Simulation summary

Calculations on Fe5Ni6Ge (space group C2/m) with HSE yield a density of states within about 0.4 eV of the Fermi level of 0.276 states/eV per atom, a spin polarisation near the Fermi level of -22.57 % and a largest spin moment on one atom of 3.368 μB.
With r²SCAN, we obtain for Fe4Sn5Si3 (space group C2) (on the lattice of Fe4Si3Ge5) (remark: doubtful: the average over energy may be far from the value at the Fermi level itself, and can even change the other way) a density of states within about 0.4 eV of the Fermi level of 0.242 states/eV per atom.
Calculations on In3AgAu2Y2Ca (space group Imm2) with GGA-PBEsol yield a density of states within about 0.4 eV of the Fermi level of 0.443 states/eV per atom and an energy relative to the Amm2 order of -2.347 meV/atom.
Calculations on ZnAl3Au2 (space group Pn-3m) with rSCAN (remark: doubtful) yield a density of states within about 0.4 eV of the Fermi level of 0.339 states/eV per atom.
With rev-vdW-DF2, we obtain for ZrHf3Se3Te5 (space group P3m1) (external pressure of 1 GPa) a density of states within about 0.4 eV of the Fermi level of 0.281 states/eV per atom.
Calculations on Bi2NaLiTe4 (space group Cmmm) with r²SCAN yield a density of states within about 0.4 eV of the Fermi level of 0.431 states/eV per atom and an energy relative to the P2/m order of 96.83 meV/atom.
Calculations on LaCe2Fe3Ge9 (space group Fmm2) (+1% biaxial strain in the (001) plane) with r²SCAN yield a density of states within about 0.4 eV of the Fermi level of 1.186 states/eV per atom, an energy relative to the unstrained cell of 2.323 meV/atom and a mean in-plane stress, positive in tension of 1.931 GPa.
Calculations on RhAgP2O8 (space group C2/m) (+1% biaxial strain in the (001) plane) with r²SCAN (remark: doubtful) yield a density of states within about 0.4 eV of the Fermi level of 0.432 states/eV per atom.
Calculations on Sc2YLa3O6 (space group C2/m) ([001] axis strained uniaxially by +1%) with GGA-PBEsol yield a density of states within about 0.4 eV of the Fermi level of 0.339 states/eV per atom, an energy relative to the unstrained cell of 0.825 meV/atom and a uniaxial stress, positive in tension of 1.393 GPa.
With GGA-PBEsol, we obtain for Sc2Hf3Fe (space group P63/mmc) a density of states within about 0.4 eV of the Fermi level of 1.454 states/eV per atom, an elastic constant C11 of 152.7 GPa, an elastic constant C12 of 67.22 GPa, an elastic constant C13 of 65.80 GPa, an elastic constant C33 of 153.6 GPa and an elastic constant C44 of -0.78 GPa.
Calculations on ZrNb4STe9 (space group Cm) with r²SCAN yield a density of states within about 0.4 eV of the Fermi level of 0.396 states/eV per atom.
With r²SCAN, we obtain for CuCo4Se8 (space group F-43m) (biaxially strained by +0.5% in the (111) plane) a density of states within about 0.4 eV of the Fermi level of 0.510 states/eV per atom, an energy relative to the unstrained cell of 0.225 meV/atom and a mean in-plane stress, positive in tension of 0.481 GPa.
Calculations on Li5NaSe6 (space group R32) with GGA-PBEsol yield a density of states within about 0.4 eV of the Fermi level of 0.317 states/eV per atom.
Calculations on CuPd3Mg4 (space group Cmmm) with optPBE-vdW yield a density of states within about 0.4 eV of the Fermi level of 0.352 states/eV per atom.
Calculations on NbW5Ta6 (space group Immm) (-1.5% (001) biaxial strain, out-of-plane dimension fixed) with r²SCAN yield a density of states within about 0.4 eV of the Fermi level of 0.801 states/eV per atom, an energy relative to the unstrained cell of 13.84 meV/atom and a mean in-plane stress, positive in tension of -8.902 GPa.
Calculations on MnMoV3Ti3 (space group R-3) with HSE yield a density of states within about 0.4 eV of the Fermi level of 0.682 states/eV per atom.